Computed values

BaO₈TiV₂ [C2/m], free carriers (electrons) by HSE06 + spin-orbit coupling → absolute Seebeck coefficient S(T = 300 K) at doping level N = 1e+18 cm⁻³ -544 μV/K, absolute Seebeck coefficient S(T = 300 K) at doping level N = 1e+19 cm⁻³ -348 μV/K, absolute Seebeck coefficient S(T = 300 K) at doping level N = 1e+20 cm⁻³ -165 μV/K, absolute Seebeck coefficient S(T = 300 K) at doping level N = 1e+21 cm⁻³ -32 μV/K
La6CrO12 [R-3], electrons by HSE06 + spin-orbit coupling (remark: The electrons are so heavy that they may hop rather than move in bands, which the calculation assumes) → absolute Seebeck coefficient S(T = 300 K) at doping level N = 1e+18 cm⁻³ -769 μV/K, absolute Seebeck coefficient S(T = 300 K) at doping level N = 1e+19 cm⁻³ -570 μV/K, absolute Seebeck coefficient S(T = 300 K) at doping level N = 1e+20 cm⁻³ -372 μV/K, absolute Seebeck coefficient S(T = 300 K) at doping level N = 1e+21 cm⁻³ -172 μV/K